First-principles data

monoclinic hafnium oxide, H at an interstitial site paired with Y replacing Hf, charge +1, spin 1/2, about C1 symmetry, nucleus: Y with 7 O at 2.16 to 2.39 Å, part of the defect, 2.39 Å from the atom with the most spin / DFT-HSE06 (remark: the isotropic part lacks core polarization) / smallest-magnitude principal value of the ⁸⁹Y hyperfine tensor: 2.45 MHz / intermediate-magnitude principal value of the ⁸⁹Y hyperfine tensor: 2.64 MHz / largest-magnitude principal value of the ⁸⁹Y hyperfine tensor: 2.79 MHz